Hf2ZrS2Se4 (Cm, #8), atomically thin sheet, 1L by optB88-vdW => mh* (harmonic average over directions) 0.207 m0
ordered Ge1.5Sn0.5SiN4 (C2, #5) by DFT-PBEsol => relative permittivity εr (electronic contribution, averaged over directions) 5.682
zinc-blende InSb (F-43m), (110) surface, 11.7 Å film by r²SCAN+rVV10 => VBM depth below vacuum 4.77 eV [observed: ionisation energy 4.77 eV (single crystal, (110) face, photoelectric threshold)]
TaMo, (100)-oriented film, ≈10 Å thick, Ta → W substitution at the outermost Ta sites by DFT-PBE (remark: doubtful) => net magnetization 0.22 Bohr magnetons per atom